We ran DD-PBE0 on H interstitial in amorphous Ga-Zn-O (Ga:Zn = 2:1) (electron chemical potential at the CBM, ½H2 as the reservoir) (remark: a learned potential made the glass; not checked against measurements) and found that its standard deviation over samples of the formation energy at the most stable site (charge +1) is 0.15 eV and its standard deviation over samples of the formation energy at the most stable site (charge -1, counting only the hydride at -1) is 0.33 eV.
When interstitial H in amorphous In-Ga-Zn-O with an In:Ga:Zn atomic ratio of 2:2:1 (electron chemical potential at the CBM, ½H2 as the reservoir) is calculated with HSE06 (relaxed in HSE06) (remark: a learned potential made the glass; not checked against measurements), the standard deviation over samples of the formation energy at the most stable site (charge +1) is 0.18 eV and the standard deviation over samples of the formation energy at the most stable site (charge -1, counting only the hydride at -1) is 0.24 eV.
We ran DD-PBE0 on a-In2O3 containing one V_O (electron chemical potential at the CBM, ½O2 as the reservoir) (remark: a learned potential made the glass; not checked against measurements) and found that its standard deviation over samples of the formation energy at the most stable site (charge +2) is 0.17 eV and its standard deviation over samples of the formation energy at the most stable site (charge 0) is 0.18 eV.
When oxygen vacancy (V_O) in amorphous indium zinc oxide with In:Zn = 1:1 (electron chemical potential at the CBM, ½O2 as the reservoir) is calculated with HSE06 (relaxed in HSE06) (remark: a learned potential made the glass; not checked against measurements), the standard deviation over samples of the formation energy at the most stable site (charge +2) is 0.25 eV and the standard deviation over samples of the formation energy at the most stable site (charge 0) is 0.19 eV.
We ran HSE06 (relaxed in HSE06) on O vacancy in amorphous In–Ga–Zn–O with a cation ratio In:Ga:Zn of 1:3:6 (electron chemical potential at the CBM, ½O2 as the reservoir) (remark: a learned potential made the glass; not checked against measurements) and found that its standard deviation over samples of the formation energy at the most stable site (charge +2) is 0.25 eV and its standard deviation over samples of the formation energy at the most stable site (charge 0) is 0.14 eV.
We ran DD-PBE0 on interstitial H in amorphous In-Ga-Zn-O with an In:Ga:Zn atomic ratio of 4:1:1 (electron chemical potential at the CBM, ½H2 as the reservoir) (remark: a learned potential made the glass; not checked against measurements) and found that its standard deviation over samples of the formation energy at the most stable site (charge +1) is 0.24 eV and its standard deviation over samples of the formation energy at the most stable site (charge -1, counting only the hydride at -1) is 0.18 eV.
We ran DD-PBE0 on O vacancy in amorphous In–Ga–Zn–O with a cation ratio In:Ga:Zn of 3:1:2 (electron chemical potential at the CBM, ½O2 as the reservoir) (remark: a learned potential made the glass; not checked against measurements) and found that its standard deviation over samples of the formation energy at the most stable site (charge +2) is 0.28 eV and its standard deviation over samples of the formation energy at the most stable site (charge 0) is 0.27 eV.
When O vacancy in amorphous In–Ga–Zn–O with a cation ratio In:Ga:Zn of 10:1:1 (electron chemical potential at the CBM, ½O2 as the reservoir) is calculated with r²SCAN (remark: a learned potential made the glass; not checked against measurements), the standard deviation over samples of the formation energy at the most stable site (charge +2) is 0.25 eV and the standard deviation over samples of the formation energy at the most stable site (charge 0) is 0.19 eV.
We ran r²SCAN on H interstitial in amorphous Ga2O3 (electron chemical potential at the CBM, ½H2 as the reservoir) (remark: a learned potential made the glass; not checked against measurements) and found that its standard deviation over samples of the formation energy at the most stable site (charge +1) is 0.17 eV and its standard deviation over samples of the formation energy at the most stable site (charge -1, counting only the hydride at -1) is 0.25 eV.
We ran r²SCAN on vacant O site in amorphous InGaZnO4 (3 K/ps quench) (electron chemical potential at the CBM, ½O2 as the reservoir) (remark: a learned potential made the glass; not checked against measurements) and found that its standard deviation over samples of the formation energy at the most stable site (charge +2) is 0.26 eV and its standard deviation over samples of the formation energy at the most stable site (charge 0) is 0.14 eV.